Calculated properties

Formula	Symmetry	Case	Theory	Remark	Result
β-Ta2H	C222	-	vdW-DF-cx	-	density of states within about 0.2 eV of the Fermi level 0.505 states/eV per atom; mean Fermi velocity 5.382 10⁵ m/s; Drude plasma energy (mean over directions) 6.057 eV; resistivity times mean free path, ρλ (mean over directions) 8.731 10⁻¹⁶ Ω m²
ZnPtAs	F-43m	-	HSE06 hybrid DFT	-	density of states within about 0.2 eV of the Fermi level 0.319 states/eV per atom; mean Fermi velocity 9.234 10⁵ m/s
Au4AgSn3	Pmm2	-	r2SCAN+SOC	-	density of states within about 0.2 eV of the Fermi level 0.374 states/eV per atom
La2CdO2	I4/mmm	lattice parameters set to La2ZnO2 values	HSE06 hybrid DFT	-	density of states within about 0.2 eV of the Fermi level 0.388 states/eV per atom
LuAgZn2	R-3m	lattice parameters set to LaAgZn2 values	WC	-	density of states within about 0.2 eV of the Fermi level 0.725 states/eV per atom; mean Fermi velocity 5.695 10⁵ m/s
Zr3Ir2In3	P-62m	-	mBEEF	-	density of states within about 0.2 eV of the Fermi level 0.339 states/eV per atom
CsCuF5	C2/m	on the lattice of CsAgF5	r2SCAN meta-GGA	doubtful	density of states within about 0.2 eV of the Fermi level 0.141 states/eV per atom
BaCdIn3	I4mm	-	HSEsol	-	density of states within about 0.2 eV of the Fermi level 0.277 states/eV per atom
Ti2SiC	P4/mmm	-	r2SCAN meta-GGA	-	density of states within about 0.2 eV of the Fermi level 0.158 states/eV per atom; mean Fermi velocity 4.040 10⁵ m/s
MoWAu8	Cmmm	-	HSE06 hybrid DFT	-	density of states within about 0.2 eV of the Fermi level 0.380 states/eV per atom
RhPt2Ga2	P-3m1	-	vdW-DF3-opt1	-	density of states within about 0.2 eV of the Fermi level 0.218 states/eV per atom
Zr2AuAg	I4/mmm	-	HSE12	-	density of states within about 0.2 eV of the Fermi level 0.847 states/eV per atom; mean Fermi velocity 5.787 10⁵ m/s
TiNbSe4	P2/m	ε_biax = +2% in the (001) plane, all other strains zero	GFN1-xTB (tight binding)	doubtful: it relaxed to a cell whose proportions differ from the given one's by over 8%	density of states within about 0.2 eV of the Fermi level 1.445 states/eV per atom; energy relative to the unstrained cell 4.467 meV/atom; mean in-plane stress, positive in tension 1.730 GPa
Ta2Fe	P-3m1	at 2.5 GPa	r2SCAN meta-GGA	-	density of states within about 0.2 eV of the Fermi level 0.417 states/eV per atom
Sr2AgAuCu2Si4	C222	-	r2SCAN+rVV10	-	density of states within about 0.2 eV of the Fermi level 0.293 states/eV per atom
Ga2AsSb	P4/nmm	-	SCAN	doubtful	density of states within about 0.2 eV of the Fermi level 0.292 states/eV per atom
ordered InP0.5Sb0.5	C2/m	-	DFT (PBEsol)	-	density of states within about 0.2 eV of the Fermi level 0.465 states/eV per atom; mean Fermi velocity 8.155 10⁵ m/s; shear modulus (Hill average) 21.99 GPa; Young's modulus (Hill average) 59.35 GPa; Poisson's ratio (Hill average) 0.350; longitudinal speed of sound in a polycrystal 3.777 km/s
α-ZrSi	Pnma	-	DFT (PBEsol)	-	density of states within about 0.2 eV of the Fermi level 0.257 states/eV per atom; shear modulus (Hill average) 99.64 GPa; Young's modulus (Hill average) 245.3 GPa; energy relative to the Cmcm structure 0.37 meV/atom; Poisson's ratio (Hill average) 0.231; longitudinal speed of sound in a polycrystal 7.055 km/s
LaRu2SiAs	I4mm	(001) in-plane biaxial strain of +1%	r2SCAN meta-GGA	-	density of states within about 0.2 eV of the Fermi level 0.410 states/eV per atom; energy relative to the unstrained cell 3.424 meV/atom; mean in-plane stress, positive in tension 3.059 GPa
Sr2AgZn	Amm2	-	DFT-LDA	-	density of states within about 0.2 eV of the Fermi level 0.651 states/eV per atom; mean Fermi velocity 4.291 10⁵ m/s; Drude plasma energy (mean over directions) 3.978 eV; resistivity times mean free path, ρλ (mean over directions) 18.31 10⁻¹⁶ Ω m²
AgYGaSn	Pmmm	-	r2SCAN meta-GGA	-	density of states within about 0.2 eV of the Fermi level 0.336 states/eV per atom; mean Fermi velocity 8.348 10⁵ m/s; Drude plasma energy (mean over directions) 5.770 eV; resistivity times mean free path, ρλ (mean over directions) 14.12 10⁻¹⁶ Ω m²
ZrFe2Ga	Fm-3m	-	r2SCAN+SOC	-	density of states within about 0.2 eV of the Fermi level 0.886 states/eV per atom; largest spin moment on one atom 2.756 μB; largest orbital moment on one atom, in size 0.083 μB
ordered Sn0.375Si0.625	R3m	-	BLYP	-	density of states within about 0.2 eV of the Fermi level 0.035 states/eV per atom
ordered W0.125Mo0.875	I4/mmm	-	r2SCAN meta-GGA	-	density of states within about 0.2 eV of the Fermi level 0.522 states/eV per atom